Simulation summary

Compound & Space group & Case & Functional & Shortest H-Cu distance [Å] \\
\hline
Cu & Fm$\bar{3}$m & pair of substitutional titanium (replacing copper) and interstitial hydrogen atoms, 108-site supercell, 4.05 Å apart, sharing 1 host neighbour, H beside 6 Cu & r2SCAN & 1.80 \\